{"compound": "m-HfO2", "system": "substitutional P impurity at the Hf site (P_Hf), most stable geometry for each charge state", "method": "DD-r2SCAN", "remark": "not checked against measurements", "lowest principal value of the elastic dipole (positive if it expands the crystal) (charge -1, Fermi level at the valence band top) [eV]": 0.8, "middle principal value of the elastic dipole (positive if it expands the crystal) (charge -1, Fermi level at the valence band top) [eV]": 8.0, "highest principal value of the elastic dipole (positive if it expands the crystal) (charge -1, Fermi level at the valence band top) [eV]": 13.5}
{"compound": "Si", "space_group": "Fd-3m", "system": "under uniaxial tension along [211], all other stress components relaxed", "method": "r2SCAN meta-GGA", "volume change (at 15% tensile strain) [%]": 9.8, "volume change (at 17.5% tensile strain) [%]": 11.6, "volume change (at 20% tensile strain) [%]": 13.3, "volume change (at 22.5% tensile strain) [%]": 14.9, "volume change (at 25% tensile strain) [%]": 16.3}
{"compound": "pristine (100) surface of TiN", "system": "reaction [C6H6N]* + Ru(dmbd)(CO)3 → [C6H6N]Ru(dmbd)(CO)2* + CO (Ru(dmbd)(CO)3 = tricarbonyl(2,3-dimethylbutadiene)ruthenium) at a full inhibitor layer of aniline (bound by aniline → C6H6N* + ½ H2; 4.5 per nm²), less one molecule per cell,, 1.78 nm² supercell, gas pressure 10 Pa", "method": "transition-state theory on r2SCAN+rVV10", "remark": "not checked against measurements; an unconfirmed saddle; with estimated vibrations", "log10 of the net rate per site in s⁻¹, ignoring competing reactions (150 °C)": -23.8, "log10 of the net rate per site in s⁻¹, ignoring competing reactions (250 °C)": -19.8, "log10 of the net rate per site in s⁻¹, ignoring competing reactions (350 °C)": -17.1}
{"compound": "amorphous Al2O3 with 7.2 OH/nm²", "system": "reaction [CHO2]* + MoCl5 → Cl* + [CHO2]MoCl4* at a full inhibitor layer of HCOOH (bound by HCOOH + OH* → CHO2* + H2O; 4.5 per nm²), in-plane cell area 1.11 nm²", "method": "r2SCAN+rVV10", "remark": "an unconfirmed saddle; one patch of a glass that a learned potential made; the slab has a lower form", "Bader charge of the reacting Al atom at the transition state [e]": 2.58, "Bader charge of the reacting O atom at the transition state [e]": -1.22, "Bader charge of the reacting Mo atom at the transition state [e]": 2.20, "Bader charge of the reacting Cl atom at the transition state [e]": -0.63}
{"compound": "lone Re atom on a substrate-free pristine InSe single layer", "method": "rev-vdW-DF2 on r2SCAN+rVV10 geometries", "remark": "the same calculation in r2SCAN+rVV10 missed its lab check; a second code binds it more weakly", "binding energy (at its deepest site, against the free atom, positive if bound) [eV]": 3.79}
{"compound": "Sn4Pt", "space_group": "Ccce", "system": "relaxed using the r2SCAN functional, c the shortest axis and b the longest", "method": "LAK + Boltzmann transport with a constant mean free path", "remark": "the same calculation in r2SCAN missed its lab check", "apparent carrier density from the size of the mean Hall coefficient at 295 K [×10²² cm⁻³]": 1.17, "Hall mobility at 295 K per nm of mean free path [cm²/(V s)]": 1.87}
{"compound": "Ni5 cluster adsorbed on the bare theta-TaN(0001) surface with Ta termination", "system": "most stable horizontal arrangement", "method": "DFT (PBEsol)", "shortest Ni-Ni distance within the cluster [Å]": 2.60, "shortest distance to a surface Ta atom [Å]": 2.40, "net Bader charge on the cluster [e]": -2.46, "net Hirshfeld spin moment on the cluster [μB]": 0.0, "adhesion energy against the free cluster frozen in this shape (positive if bound) [eV]": 18.67}
{"compound": "single zirconium atom on the (110) face of molybdenum", "method": "transition-state theory on r2SCAN+rVV10", "remark": "this method missed its lab check on barriers", "rate per path of hopping in the easiest direction (25 °C) [s⁻¹]": 1.1e+07, "rate per path of hopping in the easiest direction (100 °C) [s⁻¹]": 1.2e+08, "rate per path of hopping in the easiest direction (250 °C) [s⁻¹]": 1.9e+09, "rate per path of hopping in the easiest direction (400 °C) [s⁻¹]": 8.6e+09}
{"compound": "dissociative (e,2e) ionization of gas-phase HfO(OH)2 to OH⁺ and neutral HfO(OH)", "method": "PBE0-D3(BJ)//ωB97X-D3(BJ)", "remark": "not checked against measurements", "thermochemical threshold energy at 0 K [eV]": 17.92}
{"compound": "a stack of orthorhombic Hf0.5Zr0.5O2(100) on amorphous Al2O3", "system": "interface 2", "method": "HISS", "remark": "one small model of the interface; the same calculation in HSE06 missed its lab check", "valence band offset (VBM of orthorhombic Hf0.5Zr0.5O2 less that of amorphous Al2O3) [eV]": -0.47, "conduction band offset (CBM of amorphous Al2O3 less that of orthorhombic Hf0.5Zr0.5O2) [eV]": 0.54}
{"compound": "PtSbS", "space_group": "P213", "system": "r2SCAN structure", "method": "r2SCAN + Boltzmann transport with a constant mean free path", "remark": "this method missed its lab check; the mean Hall coefficient's sign depends on the scattering that is assumed", "ordinary weak-field Hall coefficient at 295 K (negative if electron-like) [×10⁻¹⁰ m³/C]": 4.55}
{"compound": "YAl3N4", "space_group": "Cm", "system": "Cr on Al's site, an ordered alloy, on the 2a site with 4 N neighbours at a mean 1.95 Å", "method": "r2SCAN meta-GGA", "unpaired electrons (charge +3)": 0.0, "unpaired electrons (charge +2)": 1, "unpaired electrons (charge +1)": 2, "unpaired electrons (charge 0)": 3, "unpaired electrons (charge -1)": 4, "local moment on the Cr atom (charge +2, in its PAW sphere) [μB]": 1.04}
{"compound": "the gas-phase dissociation PtOF2 → PtOF + F", "method": "r2SCAN-D4//ωB97X-D3(BJ)", "remark": "not checked against measurements; a ground state's spin is unsure", "bond dissociation energy at 0 K [eV]": 3.06}
{"compound": "monoclinic ZrO2(-111), hydroxylated (4.5 bridging OH per nm²)", "system": "reaction O-H* + Ru(EtCp)(NC4H4) → O-Ru(EtCp)* + pyrrole (Ru(EtCp)(NC4H4) = (ethylcyclopentadienyl)(pyrrolyl)ruthenium), 1.33 nm² supercell, gas pressure 10 Pa", "method": "transition-state theory on HSE06-D3(BJ)//r2SCAN+rVV10", "remark": "r2SCAN+rVV10 missed its lab check on sticking probabilities; a higher saddle may lie on the way; a lower path may exist", "Arrhenius activation energy of the reaction from the adsorbed state (250 °C) [eV]": 1.51, "log10 of the rate constant of the reaction from the adsorbed state in s⁻¹ (250 °C)": -0.5, "log10 of the reverse rate constant in s⁻¹ (250 °C)": 3.4, "log10 of the reaction probability per collision (250 °C)": -2.4}
{"compound": "a-InGaZnO4 cooled at a rate of 3 × 10¹² K/s", "system": "O atom (bonded to 1 In, 1 Ga and 1 Zn; 1.66 Å from the defect) at interstitial H (charge -1; as a hydroxyl; nearest metals Ga at 2.5 Å, Zn at 2.5 Å, In at 2.6 Å, In at 2.6 Å and Zn at 3.3 Å)", "method": "r2SCAN meta-GGA", "remark": "not checked against measurements; a learned potential made the glass; it may ionize in a larger cell; metals trap two of the electrons, and in HSE06 such forms are almost never as stable as charge +1; without the cell's charged background, about 0.2 eV higher per unit of positive charge; with the core hole its sign may differ", "initial-state O 1s binding-energy shift (relative to its element's mean in the defect-free film) [eV]": -0.04, "initial-state O 1s binding-energy shift (relative to the same atom without the defect) [eV]": 0.06}
{"compound": "Ir", "space_group": "Fm-3m", "system": "Cl at a vacancy trap site, Cl coordinated by 9 Ir", "method": "PBEsol on rescaled r2SCAN geometries", "remark": "not checked against measurements; the small cell strains the interstitial, raising its energy", "binding energy of interstitial Cl to the vacancy (positive if they attract, without zero-point energy) [eV]": 5.96, "binding energy of interstitial Cl to the vacancy (positive if they attract, with zero-point energy from r2SCAN) [eV]": 6.02}
{"compound": "the aqueous equilibrium [Ru(H2O)6]³⁺ + C4H13N3 ⇌ [Ru(C4H13N3)(H2O)3]³⁺ + 3 H2O", "system": "ligand, in any protonation state: diethylenetriamine", "method": "r2SCAN-D4/SMD//B3LYP-D4 with no outer waters", "remark": "the same calculation in ωB97M-V/SMD missed its lab check; the method's mean absolute error on like measurements is 8.8 log units", "log10 of the binding constant at 25 °C": 43.9}
{"compound": "Ru(0001), with a quarter layer of O in hcp hollows (2×2)", "system": "O atom (bonded to Ru, and to 3 Ru of the surface; one of 2 alike) of intact adsorbed RuO4, coverage 0.99 per nm²", "method": "r2SCAN ΔSCF on r2SCAN+rVV10 geometries", "remark": "not checked against measurements; partly dissociated, with a bond stretched by over 18%; at best metastable, as a reacted form is lower", "core-level O 1s binding-energy shift (relative to O bonded to Ru in gaseous RuO4, after adding the adsorbate-free surface's work function) [eV]": -3.82, "initial-state part of the O 1s shift (relative to O bonded to Ru in gaseous RuO4, after adding the adsorbate-free surface's work function) [eV]": -0.52, "final-state (screening) part of the O 1s shift (relative to O bonded to Ru in gaseous RuO4, after adding the adsorbate-free surface's work function) [eV]": -3.30}
{"compound": "wurtzite AlN", "space_group": "P63mc", "system": "defect pair of a substitutional Ca impurity at the Al site and an Al vacancy (Ca_Al–V_Al), lowest-energy state along the hop path", "method": "r2SCAN meta-GGA", "remark": "the pair may not be bound; not checked against measurements", "lowest principal value of the elastic dipole (positive if it expands the crystal) (charge -4, Fermi level at the valence band top) [eV]": -7.2, "middle principal value of the elastic dipole (positive if it expands the crystal) (charge -4, Fermi level at the valence band top) [eV]": 43.7, "highest principal value of the elastic dipole (positive if it expands the crystal) (charge -4, Fermi level at the valence band top) [eV]": 44.3}
{"compound": "the gas-phase dissociative electron attachment e⁻ + guan → (CH3)2NC(N)NCH(CH3)2⁻ + iPr", "system": "parent molecule: the neutral radical of the N,N'-diisopropyl-2-dimethylamidoguanidinato ligand", "method": "B2GP-PLYP-D3(BJ)//ωB97X-D3(BJ)", "remark": "not checked against measurements", "thermochemical threshold energy at 0 K [eV]": 1.06}
{"compound": "amorphous Ta2O5 with 4.7 OH per square nanometre, following O-H* + MoF6 → O-MoF5* + HF", "system": "reaction MoF5* + H2 → MoHF4* + HF, 1.27 nm² supercell, gas pressure 10 Pa", "method": "transition-state theory on ωB97M-V//r2SCAN+rVV10", "remark": "not checked against measurements; a lower path may exist; one patch of a glass that a learned potential made; the precursor's own reaction is doubtful; the slab has a lower form", "Arrhenius activation energy of the reaction from the adsorbed state (250 °C) [eV]": 1.46, "log10 of the rate constant of the reaction from the adsorbed state in s⁻¹ (250 °C)": -4.3, "log10 of the reverse rate constant in s⁻¹ (250 °C)": 8.7, "log10 of the reaction probability per collision (250 °C)": -17.2}
{"compound": "clean Si(001)-2×1", "system": "reaction P (adatom) + Si (top layer) → P (top layer) + Si (adatom) (an adatom's exchange into the top layer), 2.36 nm² cell", "method": "transition-state theory on RPBE//r2SCAN+rVV10", "remark": "not checked against measurements; a bare dimer is flat rather than buckled in some state; a lower path may exist; a structure isn't fully relaxed; its electronic state is in doubt; the path was followed in a higher electronic state", "log10 of the rate constant of crossing the barrier in s⁻¹ (400 °C)": -0.7, "log10 of the rate constant of crossing the barrier in s⁻¹ (600 °C)": 2.5, "log10 of the rate constant of crossing the barrier in s⁻¹ (800 °C)": 4.4, "log10 of the rate constant of crossing the barrier in s⁻¹ (1000 °C)": 5.8}
{"compound": "Al(C2H5)2Cl* dissociation to Al(C2H5)2* + Cl* on the NiAl(110) surface exposing both Al and Ni", "method": "optB88-vdW//rev-vdW-DF2", "remark": "the same calculation in rev-vdW-DF2 missed its lab check; no saddle was found on the path; the top lies below the separated reactants or products", "energy of the proposed path's top above the adsorbed reactant [eV]": 0.23, "energy of the proposed path's top relative to the gas-phase reactant [eV]": -1.18}
{"compound": "a shorted capacitor of wurtzite Al0.67Sc0.33N (0001) between Pt(001) electrodes", "system": "8 cation planes thick, ordered alloy with zigzag chains of the rarer cation, fcc Pt strained to fit the film, abrupt single-domain model", "method": "r2SCAN+rVV10", "remark": "this method missed its lab check; the electrode is strained by up to 5.8%; includes any change in the interface's bonding", "change in the electron barrier on polarization switching (pointing away from the electrode minus toward it) [eV]": -0.20, "change in the electron barrier on polarization switching (pointing away from the electrode minus toward it, scaled to a thick film) [eV]": -0.20, "effective screening length [Å]": -0.008}
{"compound": "the second transition state in the aqueous cleavage of the Ti-O bond of TiF3-OTi(OH)3 (a cluster model of TiO2) by H3PO4", "system": "3 further explicit waters, etchant at 1 mol/L, a path on which the metal first binds the new group; at this point: H transfer", "method": "B3LYP-D4/C-PCM", "Ti-O distance (bond to the leaving group) [Å]": 2.010, "magnitude of the imaginary frequency [cm-1]": 942}
{"compound": "gas-phase reaction Mn(MeCp)2 → Mn(MeCp) + MeCp", "method": "ωB97M(2)//PBE0-D3(BJ)", "remark": "not checked against measurements; far from the other functionals; a ground state's spin is unsure", "bond dissociation enthalpy at 298 K [kJ/mol]": 400.9}
{"compound": "a-Ga-Zn-O (cation ratio Ga:Zn = 2:1)", "system": "O vacancy holding two H (charge +1; as two H on metals; the missing O was bonded to 2 Ga and 1 Zn; nearest metals Zn at 1.8 Å, Ga at 1.9 Å, Ga at 2.2 Å, Ga at 3.0 Å and Ga at 3.3 Å)", "method": "HSE06 on r2SCAN geometries", "remark": "not checked against measurements; a learned potential made the glass; the structure isn't a minimum in HSE06; this form is never the stable one in HSE06", "standard deviation of the whole ESR pattern from In, Ga and H hyperfine splittings [mT]": 16.3, "standard deviation of the whole ESR pattern from In, Ga and H hyperfine splittings (without the nucleus that adds most) [mT]": 9.4, "participation ratio of the spin (as a share of a cell of about 170 atoms)": 0.042}
{"compound": "amorphous oxide with a metal composition of In:Ga:Zn = 2:1:2", "system": "O atom (bonded to 3 In and 1 Ga; 3.99 Å from the defect) at an O vacancy holding one H (charge +1; as H on metal; the missing O was bonded to 3 In and 1 Ga; nearest metals Ga at 1.9 Å, In at 2.2 Å, In at 2.4 Å, In at 2.5 Å and Ga at 3.4 Å)", "method": "HSE06 on r2SCAN geometries", "remark": "such values missed their lab check; a learned potential made the glass", "quadrupole coupling C_Q of ¹⁷O [MHz]": -4.70}
{"compound": "indium-doped Hf0.5Zr0.5O2 in the polar Pca2_1 phase, In on 12.5% of cation sites with compensating V_O on 3.12% of O sites", "system": "0 GPa, one Hf14Zr14In4O62 quasirandom supercell, lowest of the unconstrained ferroelectric switching paths found, 32 formula units", "method": "HSE06 on r2SCAN+rVV10 geometries", "theoretical band gap (at the transition state) [eV]": 5.0}
{"compound": "bare copper(111)", "system": "MoCl5 adsorbed on a full inhibitor layer of acetic acid (bound by AcOH → C2H3O2* + ½ H2; 6.7 per nm²), 1.48 nm² supercell, gas pressure 10 Pa", "method": "transition-state theory on rev-vdW-DF2//r2SCAN+rVV10", "remark": "not checked against measurements; the adsorbed precursor is ionized, so this holds only at about one per cell; with estimated vibrations", "log10 of the equilibrium fractional coverage by the intact molecule, ignoring reactions (400 °C)": -6.5}
{"compound": "cleavage of the Si-N bond in Si(OH)3-NHSiH3 (a Si3N4 model cluster) by aqueous F⁻", "system": "1 further explicit water, etchant at 1 mol/L, associative path", "method": "ωB97M-V/SMD//B3LYP-D4", "remark": "this method missed its lab check; with so few waters the separated reactants lie too high, so the etchant seems too reactive", "electronic energy of the reactant complex relative to the separated reactants [kJ/mol]": -61.1, "electronic energy of the first transition state relative to the separated reactants (Si-F forms) [kJ/mol]": -53.0, "electronic energy of the first intermediate relative to the separated reactants (adduct) [kJ/mol]": -67.8, "electronic energy of the second transition state relative to the separated reactants (H transfer) [kJ/mol]": -19.3, "electronic energy of the second intermediate relative to the separated reactants (adduct) [kJ/mol]": -24.5, "electronic energy of the third transition state relative to the separated reactants (Si-N breaks and H transfer) [kJ/mol]": -21.3}
{"compound": "alpha-quartz SiO2", "system": "substitutional N impurity at the O site (N_O), spin state with total moment 2 μB for defect charge +1 and 1 μB for defect charge 0", "method": "HSE06 hybrid DFT", "remark": "such barriers missed their lab check, and real ones can be far lower", "classical capture barrier from the configuration-coordinate curves (hole capture at charge 0) [eV]": 0.00, "Marcus capture barrier (hole capture at charge 0) [eV]": 0.00}